Calculations on the reaction Hf(OiPr)4 → C12H27HfO4* + H* (by C-H scission; Hf(OiPr)4 = tetraisopropoxohafnium) at a full inhibitor layer of bis(dimethylamino)dimethylsilane (bound by SiMe2(NMe2)2 → SiC4H12N* + C2H6N*; 1.3 per nm²) on clean (110) facet of W (at a gas pressure of 10 Pa, in a 1.48 nm² simulation cell) with transition-state theory on optB88-vdW//r2SCAN+rVV10 (remark: not checked against measurements; an unconfirmed saddle; the inhibitors move aside, over an unknown barrier; with estimated vibrations) yield an Arrhenius activation energy of the reaction from the adsorbed state at 250 °C of 1.32 eV, a log k (base 10, k in s⁻¹) for the surface reaction from the adsorbed state at 250 °C of -3.1, a log10 kr (reverse reaction, kr in s⁻¹) at 250 °C of 4.2 and a log10 γ (γ = reaction probability per collision) at 250 °C of -12.4. Calculations on the reaction C5H9O2* + H2O → tBuCOOH + OH* at a full inhibitor layer of pivalic acid (bound by tBuCOOH + NH2* → C5H9O2* + NH3; 3.4 per nm²) on amorphous Si3N4 with 4.3 NH2 and 4.3 NH per nm² (1.16 nm² cell, gas at 10 Pa) with transition-state theory on HSE06-D3(BJ)//r2SCAN+rVV10 (remark: r2SCAN+rVV10 missed its lab check on layers' densities and losses; a higher saddle may lie on the way; its edge-sharing tetrahedra may be unusually reactive; one patch of a glass that a learned potential made; the slab has a lower form) yield an Arrhenius activation energy of the reaction from the adsorbed state at 250 °C of 1.01 eV, a log k (base 10, k in s⁻¹) for the surface reaction from the adsorbed state at 250 °C of 1.6, a log10 kr (reverse reaction, kr in s⁻¹) at 250 °C of -4.1 and a log10 γ (γ = reaction probability per collision) at 250 °C of -12.5.